| Crystal | Space group | Case | Functional | Remark | Result |
|---|---|---|---|---|---|
| Al₃YN₄ | Cm | point defect Cu(Al), ordered compound, not a random alloy, Wyckoff site 2a, 4 × N at d_avg = 1.96 Å | r2SCAN meta-GGA | this charge state isn't settled | shortest Cu–N bond length, q = 0 1.88 Å; off-center displacement of Cu (charge state 0) 0.58 Å |
| wurtzite gallium mononitride | P6₃mc | point defect Cu(Ga) | HSE06 hybrid DFT | - | shortest Cu–N bond length, q = +1 1.96 Å; off-center displacement of Cu (charge state +1) 0.01 Å; shortest Cu–N bond length, q = 0 1.96 Å; off-center displacement of Cu (charge state 0) 0.06 Å; shortest Cu–N bond length, q = -1 1.96 Å; off-center displacement of Cu (charge state -1) 0.02 Å |